{"compound": "atomic I adsorbate on Si-terminated tetragonal MoSi2(112) with a preadsorbed N(CH3)2 density of 4.0 per nm²", "system": "in-plane cell area 1.24 nm²", "method": "rev-vdW-DF2", "shortest bond from adsorbate I to surface Si [Å]": 2.61}